Calculated properties

| Formula | System | Functional | Remark | Result |
|---|---|---|---|---|
| Ta at the coincidence interface of Cu(111) with two sheets of graphene | one solute atom per 0.66 nm², matched at 12:13 surface cells, rotated by 16.1°, graphene strained by -1.5% and -1.5% | r²SCAN+rVV10 | not checked against measurements; an idealized interface, with no sites tried inside the graphene | free-surface segregation energy from a substitutional site in bulk Cu (negative if bound) (solute on the graphene fracture surface) 5.53 eV |
| Pd impurity at the Σ7 (321)[-111] symmetric tilt grain boundary of face-centered cubic Cu | A = 0.96 nm² per solute | r2SCAN | not checked against measurements | E_seg^FS (substitutional site in bulk Cu → as-cleaved surface site, negative = bound) -0.12 eV |